Calculated properties

rhombohedral GeSi (R-3m) was studied in HSE06, where its theoretical minimum direct band gap equals 1.32 eV and its theoretical Eg^SOC equals 0.76 eV. In experiments on Si0.5Ge0.5 (alloy, amorphous), the optical gap is 1.43 eV (film, hydrogenated a-Si,Ge:H, about 50 at.% Ge, magnetron sputtered, Tauc plot).

Within r2SCAN, Cs2Ga2O(BO3)2 (C2221) is found to have a mean specific surface energy of the Wulff polyhedron of 0.31 J m-2, a largest {hkl} Wulff area fraction of 70 %, a flatness of the minimum-surface-energy crystal shape of 4.59, an elongation of the crystal's equilibrium form of 1.17, a particle sphericity from the Wulff construction of 0.61 and an E_f of a 5 nm nanoparticle of -2.220 eV per atom.

cubic Ta₂Nb₂WRe₃ (Pn-3m) was studied in r2SCAN, where its modulus of elasticity in shear equals 132 GPa and its elastic modulus (E) equals 342 GPa.

Within r2SCAN, a (10-1)-oriented surface of monoclinic MnCoSi₂ (P2₁) is found to have a surface energy of 1.87 J m-2.

Within r2SCAN+U, rhombohedral BiFe(BO₃)₂ (R-3) is found to have a compression modulus of 159 GPa.

Within r2SCAN, tetragonal KLa₄Pd₁₅ (P4/mmm) is found to have a theoretical density of 9.85 g cm⁻³, a decomposition energy ΔEd (compound minus competing phases) of 79 meV atom⁻¹, a cohesive energy per atom of 4.50 eV per atom and a D(EF) of 0.37 per eV per atom.

orthorhombic Mg₃HfTa₆O₂₀ (Cmmm) was studied in HSE06, where its theoretical band gap Eg equals 4.52 eV.

Within PBE0, BaCa(O2)2 (P-1) (no spin) is found to have a mean atomic volume of 14.9 Å^3/atom.

Within r2SCAN, a (201)-oriented surface of tetragonal Ag₁₆PbMg₈Ge₇Se₃₂ (P-4) is found to have a surface energy of 0.35 J m-2.

trigonal Ga₉Ge₂SiBiAs₅ (P3m1) was studied in r2SCAN, where its theoretical density equals 5.47 g cm⁻³, its decomposition energy ΔEd (compound minus competing phases) equals 73 meV atom⁻¹, its cohesive energy per atom equals 3.22 eV per atom and its D(EF) equals 0.08 per eV per atom.

Within r2SCAN+rVV10, triclinic In₁₃Ge₂B₂As₁₅S₆₄ (P1) is found to have an enthalpy of formation of -0.29 eV per atom.

monoclinic W₃Te₂S₄ (C2/c) was studied in the study of doping limits (r2SCAN+rVV10, against HSE06's band edges), where its n-type Fermi-level limit below EC equals -0.93 eV.

tetragonal Hf₂Bi₂N (I4/mmm) was studied in vdW-DF-cx, where its enthalpy of formation equals -0.52 eV per atom.

Within r2SCAN, Cs2SnF4 (Pnma) is found to have a net magnetization of 0.00 μ_B/atom.

rhombohedral Zr (R-3m) was studied in r2SCAN, where its compression modulus equals 93 GPa. As measured, Zr (P63/mmc) has a bulk modulus of 89 GPa.

Within the study of adsorption in HSE06+D4 (starting from r2SCAN's structures), a (100)-oriented surface of monoclinic GaCrO₃ (C2/m) (slab: large) is found to have an energy of adsorption of OH from the D4-corrected HSE06 hybrid functional of 1.12 eV.

rhombohedral Li₂Ni₂Ga₃ (R-3m) was studied in r2SCAN, harmonic, where its lowest zone-centre optical mode frequency calculated with r2SCAN (negative if imaginary) equals 112 cm-1, its highest q = 0 phonon frequency from the analytic part of the r2SCAN dynamical matrix equals 467 cm-1, its lowest cell-doubling phonon frequency (r2SCAN, negative if imaginary) equals 65 cm-1, its frequency of the most unstable phonon mode from r2SCAN (negative, or 0 if all modes are stable) equals 0 cm-1, its maximum phonon frequency (r2SCAN) equals 479 cm-1 and its centre of gravity of the r²SCAN vibrational density of states equals 218 cm-1.

Within r2SCAN, a (001)-oriented surface of tetragonal Li₂HgZn₂SnS₆ (P-4) is found to have a surface energy of 0.45 J m-2.

Within r2SCAN, hexagonal Sc₆RuSn₂ (P-62m) is found to have a theoretical band gap Eg of 0.00 eV.

Within r2SCAN, a (111)-oriented surface of cubic Ag₂Ru₂O₇ (Fd-3m) is found to have a surface energy of 0.96 J m-2.

Within HSE06, tetragonal Sr₃Al₂O₆ (I4/mmm) is found to have a theoretical minimum direct band gap of 3.87 eV. When Sr3Al2O6 (Pa-3) is measured, the band gap is 6.3 eV.

Within r2SCAN, a (001)-oriented surface of orthorhombic Y₂ThGe₂Te (Pmmn) is found to have an E_vac − EF of 3.21 eV.

Within the study of a defect (r2SCAN+rVV10, against HSE06's band edges), an interstitial H atom (Hᵢ) in rhombohedral Zn₃BeTe₄ (R3m) is found to have an E_f(defect) at EF = (EV + EC)/2 for the most favorable chemical potentials of 1.08 eV.

cubic Ba₂BiMgO₆ (Fm-3m) was studied in r2SCAN+rVV10, where its maximum atomic magnetic moment μ_max equals 0.17 μ_B, its Js equals 0.08 T, its absolute spin polarisation at the Fermi level equals 100 % and its energy gain of the FM state over the most stable alternative spin configuration equals 9 meV per magnetic atom.

rhombohedral Cs₂Co₆Ni₉In₁₃Sb₄ (R-3m) was studied in r2SCAN+rVV10 (remark: the magnetic order is undecided), where its net magnetization equals 0.20 μ_B/atom.

Within r2SCAN+rVV10, cubic Mn₂WSi (Fm-3m) is found to have a theoretical density of 11.32 g cm⁻³, a decomposition energy ΔEd (compound minus competing phases) of 112 meV atom⁻¹, a cohesive energy per atom of 5.20 eV per atom and a D(EF) of 0.25 per eV per atom.

Within HSE06, trigonal NaLiPbPt₂Ir₄B₇N₇Te₁₂ (P3) is found to have a theoretical band gap Eg of 0.35 eV.

orthorhombic TaIr₂ (Pnma) was studied in r2SCAN, where its enthalpy of formation equals -0.68 eV per atom.

tetragonal Ba₅As₃O (I4/mcm) was studied in HSE06, where its theoretical minimum direct band gap equals 0.84 eV.

Within r2SCAN, W2SeS3 (Cmce) is found to have a net magnetization of 0.00 μ_B/atom.

hexagonal K₆NaCu₇Te₇ (P6₃/m) was studied in the study of doping limits (r2SCAN+rVV10, against HSE06's band edges), where its p-type doping limit above the VBM equals -0.87 eV and its n-type Fermi-level limit below EC equals 1.35 eV.

Within r2SCAN, cubic Ta₃Os (Pm-3n) is found to have a mean atomic volume of 17.0 Å^3/atom.